We ran HSE06 on a native O interstitial in monoclinic gallium(III) oxide (μ_tot(q = +1) = 1 μB, μ_tot(q = 0) = 0 μB) (remark: such energies were too low in their lab check) and found that its classical (Franck-Condon) emission energy for radiative electron capture at charge +1 is 0.99 eV and its vertical excitation energy from the defect level to the CBM, initial charge state 0 is 4.21 eV.